Calculated properties

formula & symmetry & system & functional & remark & highest zone-center phonon frequency [cm-1] \\
\hline
Ca$_{2}$PtSe & R$\bar{3}$m, rhombohedral & - & GGA-PBEsol & without LO-TO splitting & 252 \\
Ni$_{4}$GeSi & P4/mmm, tetragonal & - & MACE-MPA-0 (machine-learned potential) & doubtful: it relaxed to a cell whose proportions differ from the given one's by over 8%; without LO-TO splitting & 359 \\
PdAg5 & Cmmm & +0.8% biaxial strain in the (100) plane & EAM (force field) & without LO-TO splitting & 179 \\
cubic CaGeO3 perovskite & Pm-3m & - & HISS & without LO-TO splitting & 743 \\
Be4Se3O & P-43m & +2% uniaxial strain along [110], other dimensions held & GGA-PBEsol & without LO-TO splitting & 638 \\
Cs$_{3}$Ag$_{2}$Br & P4/mmm, tetragonal & keeping the Cs$_{3}$Ag$_{2}$I lattice & GGA-PBEsol & without LO-TO splitting & 74 \\
Cu3Au-type Mn$_{3}$Ge & - & under uniaxial strain of -1.2% in the [001] direction & GGA-PBEsol & without LO-TO splitting & 308 \\
Au$_{2}$AgSn$_{2}$ & P3m1, trigonal & - & PET-OMat-S (machine-learned potential) & without LO-TO splitting & 121 \\
Sc$_{2}$In$_{2}$S & R$\bar{3}$m, rhombohedral & under uniaxial strain of -1.5% in the [11$\bar{2}$0] direction & GGA-PBEsol & without LO-TO splitting & 378 \\
Ti$_{3}$Sn & Pm$\bar{3}$m, cubic & biaxial ε$_{∥}$ = -0.8%, (001) plane & r²SCAN & without LO-TO splitting & 255 \\
CaNi$_{2}$Si & Pmmn, orthorhombic & - & PET-OMat-S (machine-learned potential) & without LO-TO splitting & 407 \\
Mg$_{4}$TeSe$_{3}$ & Pm$\bar{3}$m, cubic & biaxial ε$_{∥}$ = +1%, (111) plane & r²SCAN & without LO-TO splitting & 263 \\